Simulation summary

compound, space group, theory, Zr 4d partial density of states at the Fermi level per eV per Zr atom, Ti 3d partial density of states at the Fermi level per eV per Ti atom, Al 3p partial density of states at the Fermi level per eV per Al atom
Zr2TiAl, Fm-3m, DFT (r2SCAN), 1.03, 0.46, 0.25